DFT results

Mg2CdZn2O5 in R3m, No. 160, neutral zinc self-interstitial, 30-site supercell, all Δμ = 0 relative to the elemental phases by SevenNet-0 (machine-learned potential) (remark: doubtful) => formation energy 1.31 eV
LaIrSi3 in I4mm, neutral Ir vacancy, 25-atom cell, from the pure elements by rSCAN (remark: doubtful: it includes the strain energy of another functional's geometry) => formation energy 4.00 eV
WMoN2 in P63/mmc, neutral O interstitial, 32-atom cell, from the pure elements by r2SCAN (remark: doubtful: it includes the strain energy of another functional's geometry) => formation energy 2.32 eV
TaWMo2P4 in Amm2, No. 38, neutral molybdenum vacancy (site 2 of 2), 24-site supercell, all Δμ = 0 relative to the elemental phases by r2SCAN => formation energy 2.28 eV
MgZn3O4 in P3m1, No. 156, neutral zinc vacancy (site 4 of 6), 48-site supercell, all Δμ = 0 relative to the elemental phases by SevenNet-l3i5 (machine-learned potential) => formation energy 4.99 eV
β-Si3N4, neutral silicon vacancy, N-rich environment, 28 atoms per supercell by LDA (remark: doubtful: it includes the strain energy of another functional's geometry) => formation energy 8.37 eV
Cd5Hg2SeTe6 in Imm2, neutral Cd-on-Hg antisite, 28-atom cell, from the pure elements by r2SCAN => formation energy -0.76 eV
CSi5 in P-6m2, No. 187, neutral silicon vacancy (site 4 of 5), C-rich environment, 36 atoms per supercell by PBEsol => formation energy 1.45 eV
HfTaC2 in P4/mmm, No. 123, neutral hafnium on the tantalum site, 32-site supercell, all Δμ = 0 relative to the elemental phases by r2SCAN => formation energy -1.03 eV
InGaAlAs3 in Cm, No. 8, neutral arsenic vacancy (next to 2 Al and 2 In), 36-site supercell, all Δμ = 0 relative to the elemental phases by r²SCAN+D3(BJ)-ATM => formation energy 3.30 eV
TiCoSi in P31m, No. 157, neutral silicon vacancy (next to 3 Co and 6 Ti), 27-site supercell, all Δμ = 0 relative to the elemental phases by LDA (remark: doubtful: it includes the strain energy of another functional's geometry) => formation energy 3.94 eV
Mg2Pb in P-3m1, No. 164, neutral magnesium on the lead site, Mg-rich environment, 27 atoms per supercell by r2SCAN (remark: doubtful) => formation energy 0.09 eV